Task: estimate the r2SCAN result for tetragonal LaRhP (space group I4₁md).
Answer: imaginary part of the dielectric constant due to interband transitions at 0.5 eV 25, imaginary part of the dielectric constant due to interband transitions at 0.75 eV 13, imaginary part of the dielectric constant due to interband transitions at 1 eV 21, imaginary part of the dielectric constant due to interband transitions at 1.25 eV 26, imaginary part of the dielectric constant due to interband transitions at 1.5 eV 19 and imaginary part of the dielectric constant due to interband transitions at 2 eV 20